At the r2SCAN+rVV10 level, LaBi (space group Fm-3m, cubic) shows a volume-normalised absorption cross-section of a small spherical particle in water over 400–700 nm of 10 μm²/μm³ and a volume-normalised absorption cross-section of a small spherical particle in water over 700–1350 nm of 4.6 μm²/μm³.

At the r²SCAN level, Nb8W (space group I4/mmm, tetragonal) shows a volume-normalised absorption cross-section of a small spherical particle in water over 400–700 nm of 12 μm²/μm³ and a volume-normalised absorption cross-section of a small spherical particle in water over 700–1350 nm of 4.7 μm²/μm³.

At the r²SCAN level, Ca5MgCu2 (space group Immm, orthorhombic) shows a volume-normalised absorption cross-section of a small spherical particle in water over 400–700 nm of 55 μm²/μm³ and a volume-normalised absorption cross-section of a small spherical particle in water over 700–1350 nm of 4.6 μm²/μm³.

At the r²SCAN level, ordered Sr0.2Ca0.8Au (space group P4/mmm, tetragonal) shows a volume-normalised absorption cross-section of a small spherical particle in water over 400–700 nm of 37 μm²/μm³ and a volume-normalised absorption cross-section of a small spherical particle in water over 700–1350 nm of 5.9 μm²/μm³.

At the r²SCAN level, TiVC (space group Pnma, orthorhombic) shows a volume-normalised absorption cross-section of a small spherical particle in water over 400–700 nm of 12 μm²/μm³ and a volume-normalised absorption cross-section of a small spherical particle in water over 700–1350 nm of 5.1 μm²/μm³.

At the r²SCAN level, ErRhSi (space group Pnma, orthorhombic) shows a volume-normalised absorption cross-section of a small spherical particle in water over 400–700 nm of 15 μm²/μm³ and a volume-normalised absorption cross-section of a small spherical particle in water over 700–1350 nm of 6.5 μm²/μm³.

At the r²SCAN level, BaMg4 (space group I4/mmm, tetragonal) shows a volume-normalised absorption cross-section of a small spherical particle in water over 400–700 nm of 19 μm²/μm³ and a volume-normalised absorption cross-section of a small spherical particle in water over 700–1350 nm of 3.6 μm²/μm³.

At the r²SCAN level, Cu2HfSn (space group P63/mmc, hexagonal) shows a volume-normalised absorption cross-section of a small spherical particle in water over 400–700 nm of 9.6 μm²/μm³ and a volume-normalised absorption cross-section of a small spherical particle in water over 700–1350 nm of 3.7 μm²/μm³.